Computed values

## bare (0001) face of ruthenium, reaction Ru(PhEt)(Et-chd) → Ru(PhEt)* + Et-chd* (Ru(PhEt)(Et-chd) = (1-ethyl-1,4-cyclohexadiene)(ethylbenzene)ruthenium) at a full inhibitor layer of butylphosphonic acid (bound by BuPO3H2 → PC4H10O3* + ½ H2; 5.7 per nm²), lateral cell area: 1.57 nm²
r2SCAN+rVV10 results
remark: not checked against measurements; a surface atom is drawn up, over an unknown barrier; from a constrained structure, not a true saddle; its electronic state is in doubt; the reference layer relaxed to a lower form
transition-state energy (relative to the separated reactants): 6.82 eV
shift of the transition-state energy by the inhibitor (inhibited less uninhibited surface, each at its best site): 8.93 eV

## 3C-silicon carbide (#216), hydrogen interstitial, q = +1, no scattering by free electrons or holes
r2SCAN + T-matrix and Boltzmann transport results
remark: this method missed its lab check on dopants that give free carriers; the defect's scattering is probably a little low; rough, as an atom is too loosely held to be harmonic; its structure depends on the supercell's size
lattice thermal conductivity at 300 K (1e17 defects/cm³): 498 W/(m K)
lattice thermal conductivity at 300 K (1e18 defects/cm³): 472 W/(m K)
lattice thermal conductivity at 300 K (1e19 defects/cm³): 392 W/(m K)
lattice thermal conductivity at 300 K (1e20 defects/cm³): 212 W/(m K)
lattice thermal conductivity at 300 K (1e21 defects/cm³): 54.8 W/(m K)

## CHCHCCCHCHCC* dissociation into CCCHCHCC* and C2H2* on the Al/Ir-terminated IrAl(110) surface
r2SCAN+rVV10//rev-vdW-DF2 results
remark: not checked against measurements
reaction energy (each species adsorbed separately): -0.19 eV

## the aqueous cleavage of the Si-O bond of Si(OSiH3)2(OCH3)-OSiH3 (a cluster model of SiO2) by OH⁻, 3 further explicit waters, etchant at 1 mol/L, associative path
LC-ωPBE-D3(BJ)/SMD//B3LYP-D4 results
remark: this method missed its lab check
Gibbs energy of the reactant complex relative to the separated reactants (25 °C): 41.2 kJ/mol
Gibbs energy of the first transition state relative to the separated reactants (Si-O forms, 25 °C): 62.5 kJ/mol
Gibbs energy of the intermediate relative to the separated reactants (adduct, 25 °C): 8.1 kJ/mol
Gibbs energy of the second transition state relative to the separated reactants (Si-O breaks, 25 °C): 36.5 kJ/mol
Gibbs energy of the product complex relative to the separated reactants (25 °C): -6.6 kJ/mol

## chlorine adatom on free-standing single-layer 1T-HfS2
HSE06 results
remark: such sites, shapes and spins missed their lab check
height of the Cl atom above the sheet's outer atomic plane (charge 0): 2.32 Å
Bader charge of the Cl atom (charge 0): -0.29 e
net spin moment (charge -1): 0.0 μB
distance from the Cl atom to its nearest neighbour, Hf (charge -1): 2.43 Å
height of the Cl atom above the sheet's outer atomic plane (charge -1): 1.81 Å
Bader charge of the Cl atom (charge -1): -0.63 e

## the reaction BF3* → BF2* + F* on Ir(211)
rev-vdW-DF2 results
F-B distance in the transition state (breaking bond): 2.02 Å
magnitude of the transition state's imaginary frequency (rigid slab): 252 cm-1
net Bader charge on the adsorbate in the transition state: -0.39 e
zero-point correction to the forward barrier: -0.06 eV

## the gas-phase dissociation MnBr(CO)2⁺ → Mn(CO)2⁺ + Br
ωB97M-V//ωB97X-D3(BJ) results
remark: not checked against measurements
dissociation energy at 0 K: 3.11 eV

## (La, F) co-doped rutile TiO2 with 2 La replacing Ti and 2 F replacing O in 8 formula units, minimum-energy configuration among those examined, no residual stress, sp. gr. P1, rutile parent-cell axes (a ≤ b)
PBEsol on r2SCAN+rVV10 geometries results
remark: not checked against measurements; the rutile cell is partly reconstructed
mean Born effective charge of O along a: -2.44 e
mean Born effective charge of O along b: -2.59 e
mean Born effective charge of O along c: -2.96 e
mean Born effective charge of F along a: -1.44 e
mean Born effective charge of F along b: -1.37 e
mean Born effective charge of F along c: -1.82 e

## CuAu-I AlAs2Ga, bismuth dopant on an aluminum site, ordered alloy
HSE06 results
remark: a further charge may be stable
highest stable charge: 2 e
lowest stable charge: 0.00 e

## substrate-free HfO2 film with a thickness of 4 cation layers, cut parallel to the (001) plane of the polar Pca21 crystal, c-axis polarization, 2 H2O added to each side of the slab, in-plane cell area 26 Å²
r2SCAN+rVV10 results
remark: not checked against measurements; it may have no barrier to the lower form; only metastable
mean bond length of O bound to 3 cations (at the polarization's negative face): 2.07 Å
mean Bader charge of O bound to 3 cations (at the polarization's negative face): -1.30 e
mean bond length of OH bound to 2 cations (at the polarization's negative face): 2.19 Å
mean Bader charge of OH bound to 2 cations (at the polarization's negative face): -0.69 e

## gas-phase reaction Ge(CH2SiMe3)Cl3 → GeCl3 + CH2SiMe3
a collision-limit estimate on r2SCAN-D4//PBE0-D3(BJ) results
remark: not checked against measurements
log10 of an upper bound on the high-pressure rate constant in s⁻¹ (200 °C): -13.0
log10 of an upper bound on the high-pressure rate constant in s⁻¹ (300 °C): -7.2
log10 of an upper bound on the high-pressure rate constant in s⁻¹ (400 °C): -3.0

## the fcc Al(111) / CsCl-type RhAl(110) junction, listed from the bottom up, matched at 13:7 surface cells, strained by up to 1.3%, close-packed rows parallel
r2SCAN results
remark: this method missed its lab check; an idealized interface
work of adhesion (between the lower Al and the upper RhAl): 2.75 J/m²

## titanium trialuminide (TiAl3) (#139), chlorine interstitial, most stable site, Cl next to 3 Al and 2 Ti, host Al displaced off the lattice sites, Cl taken from Cl2 gas
r2SCAN+rVV10 on rescaled r2SCAN geometries results
remark: not checked against measurements
solution energy (without zero-point energy): 3.54 eV
solution energy (with zero-point energy from r2SCAN): 3.58 eV

## gaseous WO2(NMe2)⁺, singlet, cation of: (dimethylamido)dioxotungsten
ωB97X-D3(BJ) results
Hirshfeld charge on the W atom: 1.17 e
Hirshfeld charge on each O atom: -0.24 e
Hirshfeld charge on the dimethylamido ligand: 0.31 e

## hydroxylated wurtzite ZnO(10-10), with 3.0 terminal OH, 3.0 bridging OH and 3.0 H2O per nm², band of the rock of OH2 bonded to Zn (mixed with the wag of OH2 bonded to Zn; bend of OH bonded to three Zn; 4 modes per cell), 1.3 nm² cell
PBEsol results
remark: not checked against measurements
infrared intensity (per cell, field normal to the surface): 13 km/mol

## W_5 on clean distorted-cubic TaN(100), unreacted with the surface
RPBE results
remark: the same calculation in r2SCAN+rVV10 missed its lab check; rests on an intact structure that is metastable against reacting with the surface; a soft, vacancy-free slab, unlike the real crystal
energy of the heaped or upright form less the flat-lying form: -0.91 eV

## gas-phase dissociation BMe2(SMe) → BMe(SMe) + CH3
r2SCAN-D4//ωB97X-D3(BJ) results
remark: not checked against measurements
bond dissociation energy at 0 K: 3.96 eV

## the reaction BH2OC(CH3)(CHC(CH3)(O))* → BHOC(CH3)(CHC(CH3)(O))* + H* on Mo(111)
harmonic transition-state theory on optB88-vdW//rev-vdW-DF2 results
remark: the same calculation in rev-vdW-DF2 missed its lab check on barriers
log10 of the forward rate constant in s⁻¹ (200 °C): 12.7
log10 of the forward rate constant in s⁻¹ (300 °C): 12.8
log10 of the forward rate constant in s⁻¹ (400 °C): 12.8
log10 of the backward rate constant in s⁻¹ (300 °C, per site at unit coverages): 8.5
log10 of the reaction probability per collision from the gas (300 °C): 0.0

## SiH3SiH2SiH2/t-MoSi2(112) (Si-terminated)
rev-vdW-DF2 results
net Bader charge on the adsorbate: 0.00 e
work function change on adsorption (one adsorbate per 1.24 nm²): 0.04 eV
highest harmonic wavenumber of the adsorbate: 2139 cm-1

## Si substituting for W at the coincidence interface of tetragonal WSi2(110) with Ti-terminated TiN(111), antisite coverage of 1 per 0.71 nm², lattice matching 4:9 (surface cells), θ = 0.2°, ε(TiN) = 1.2%, 0.4%
r2SCAN results
remark: not checked against measurements; an idealized interface, with no sites tried inside the TiN; the conductor would break within itself first
free-surface segregation energy from a substitutional site in bulk WSi2 (negative if bound) (antisite atom on the TiN fracture surface): -4.82 eV

## a-In–Ga–Zn–O with cation ratio In:Ga:Zn = 10:1:1, O atom (bonded to 3 In; 3.59 Å from the defect) at an O vacancy (charge 0; the missing O was bonded to 3 In; nearest metals In at 1.3 Å, In at 1.9 Å, In at 2.5 Å, In at 3.6 Å and In at 3.6 Å)
LAK on r2SCAN geometries results
remark: such values missed their lab check; a learned potential made the glass; includes a lasting rearrangement of the glass
quadrupole coupling C_Q of ¹⁷O: 4.37 MHz

## one Ni atom on free-standing monolayer 1T-TiS2 with two S vacancies, one in each face and as close as they can be
HSE06+rVV10 on r2SCAN+rVV10 geometries results
remark: not checked against measurements; the empty opening is metastable
barrier to pass through the sheet from its deepest site: 1.45 eV

## (111) surface of cubic bixbyite Y2O3, initially clean, after substitution of 2 Cl for each of 3.1 O atoms per nm², reaction O(surface) + Cl2(g) → 2 Cl(surface) + 1/2 O2(g), lateral cell area of 1.94 nm²
RPBE//r2SCAN+rVV10 results
remark: not checked against measurements; a rebuilt layer, which a real surface needn't reach
mean reaction energy (from zero up to this coverage): -1.70 eV

## non-crystalline InGaZnO4, O atom (bonded to 1 In, 1 Ga and 1 Zn; 3.57 Å from the defect) at interstitial H (charge -1; as a hydroxyl; nearest metals Ga at 2.3 Å, Ga at 2.5 Å, Zn at 2.8 Å, In at 2.9 Å and In at 3.0 Å)
LAK on r2SCAN geometries results
remark: such values missed their lab check; a learned potential made the glass; it may ionize in a larger cell; metals trap two of the electrons, and in HSE06 such forms are almost never as stable as charge +1; includes a lasting rearrangement of the glass
quadrupole coupling C_Q of ¹⁷O: 4.00 MHz

## Ca7N2Tl3 (#65), r2SCAN cell and atomic positions, with b > a > c
HSE06 results
mean Fermi velocity: 6.30 ×10⁵ m/s

## reaction SiF(OH)2(CH3) + H2O → CH4 + SiF(OH)3 in aqueous solution, non-ionized species at 1 mol·L⁻¹ in pure water, solvent not modeled explicitly
DLPNO-CCSD(T)/CBS//B3LYP-D4 plus ωB97M-V/SMD solvation results
remark: checked against only a few measurements
Gibbs energy of reaction at 25 °C: -96.0 kJ/mol

## hydroxylated α-Al2O3(0001) (15.3 bridging OH/nm²), band of the O-H stretch of hydrogen-bonded OH bonded to two Al (the 2nd highest in wavenumber of 3 such; one mode per cell) at the reacting site after the step O-H* + SiMe3Cl → O-SiMe3* + HCl, lateral cell size 1.4 nm²
PBEsol results
remark: not checked against measurements; the product may have lower forms
infrared intensity (per cell, field normal to the surface): 0.0 km/mol

## β-Si3N4(0001) with 6.0 OH and 6.0 NH per nm², reaction O-[C3H9Si]* + Ru(EtCp)2 → O-Ru(EtCp)* + [C3H9Si]EtCp (Ru(EtCp)2 = bis(ethylcyclopentadienyl)ruthenium) at a full inhibitor layer of (dimethylamino)trimethylsilane (bound by SiMe3(NMe2) + H* → SiC3H9* + C2H7N; 2.0 per nm²), less one molecule per cell,, 1.50 nm² cell
r2SCAN+rVV10 results
remark: not checked against measurements; from a constrained structure, not a true saddle; the slab has a lower form
transition-state energy (relative to the separated reactants): 4.68 eV
activation barrier (from the adsorbed state): 5.80 eV

## α-cristobalite SiO2(101) surface with 4.9 single silanol groups per nm², band of the umbrella of CH3 bonded to Si (2 modes per cell) at the reacting site after the step O-H* + SiMe3Cl → O-SiMe2Cl* + CH4, lateral cell size 1.6 nm²
PBEsol results
remark: such values missed their lab check in r2SCAN+rVV10; the product may have lower forms
harmonic wavenumber (intensity-weighted mean): 1222 cm-1

## gas-phase bond fission of CClBr yielding CBr + Cl
CCSD(T)//ωB97X-D3(BJ) results
remark: not checked against measurements
bond dissociation energy at 0 K: 3.33 eV

## the aqueous cleavage of the Ge-Si bond of GeH2(SiH3)-SiH3 (a cluster model of SiGe) by OH⁻, 3 further explicit waters, etchant at 1 mol/L, direct path with no adduct
LC-ωPBE-D3(BJ)/SMD//B3LYP-D4 results
remark: this method missed its lab check; the change with temperature is unreliable; ωB97M-V's barriers for Ge and SiGe are far above those from measured etch rates
log10 of the Eyring rate per bond in s⁻¹ (80 °C, 1 mol/L of etchant): -8.5

## Si-Si bond cleavage in SiF3-SiH3 (a cluster model of silicon) by HF in aqueous solution, microsolvated by 3 extra waters, 1 mol/L etchant, associative route
ωB97M-V/C-PCM//B3LYP-D4 results
remark: this method missed its lab check; the change with temperature is unreliable; a lower path may exist
log10 of the Eyring rate per bond in s⁻¹ (80 °C, 1 mol/L of etchant): -5.3